Calculated properties

With r2SCAN meta-GGA, we obtain for orthorhombic La6Mg5Bi (Cmmm, #65) an electrons per atom (filled shells, Bi 6p) of 3.7 and a band centre from the Fermi level (filled shells, Bi 6p) of -2.54 eV.